DFT results

alpha-GaN, Mn_Ga center, charge 0, spin 2, about C3v symmetry, nucleus: Ga with 4 N at 1.94 to 1.95 Å, 4.5 Å from the atom with the most spin, mean of 3 alike by r2SCAN on HSE06 geometries (remark: the isotropic part lacks core polarization; in a test radical the isotropic part was over 25% off the all-electron value) => isotropic hyperfine parameter a(⁶⁹Ga) 0.31 MHz, Ga-69 dipolar hyperfine constant A_dip (A∥ = A_iso + 2A_dip) 0.20 MHz
InGaZnO4 (P2/m), vacancy of Zn next to interstitial H, Ga and Zn ordered in rows, charge 0, spin 1/2, about C1 symmetry, nucleus: Ga with 4 O at 1.82 to 1.88 Å, 2.69 Å from the atom with the most spin by DD-PBE0 on HSE06 geometries (remark: this charge is never the stable one; the isotropic part lacks core polarization) => isotropic hyperfine parameter a(⁶⁹Ga) -31.2 MHz, Ga-69 dipolar hyperfine constant A_dip (A∥ = A_iso + 2A_dip) 0.23 MHz
zinc-blende GaAs (F-43m), vacancy of As, charge +2, spin 1/2, about C3v symmetry, nucleus: Ga with 3 As at 2.41 to 2.42 Å, with the most spin, mean of 3 alike by r2SCAN on HSE06 geometries (remark: this charge is never the stable one; the isotropic part lacks core polarization; in a test radical the isotropic part was over 25% off the all-electron value) => isotropic hyperfine parameter a(⁶⁹Ga) 110 MHz, Ga-69 dipolar hyperfine constant A_dip (A∥ = A_iso + 2A_dip) 33.7 MHz
β-Ga2O3 (C2/m), v_Ga center, charge +2, spin 3/2, on the Ga site with 4 O at a mean 1.84 Å, about C1 symmetry, nucleus: Ga with 4 O at 1.83 to 1.87 Å, 6.17 Å from the atom with the most spin, mean of 2 alike by DFT-HSE06 (remark: a lower, rearranged state exists; the state is in doubt; the ground state is unsure; the isotropic part lacks core polarization) => isotropic hyperfine parameter a(⁶⁹Ga) -16.0 MHz, Ga-69 dipolar hyperfine constant A_dip (A∥ = A_iso + 2A_dip) 0.34 MHz
zinc-blende GaP (F-43m), v_Ga center, charge 0, spin 3/2, about Td symmetry, nucleus: Ga with 4 P at 2.36 to 2.37 Å, 5.98 Å from the atom with the most spin, mean of 12 alike by DD-PBE0 on HSE06 geometries (remark: the isotropic part lacks core polarization) => isotropic hyperfine parameter a(⁶⁹Ga) 1.99 MHz, Ga-69 dipolar hyperfine constant A_dip (A∥ = A_iso + 2A_dip) 0.70 MHz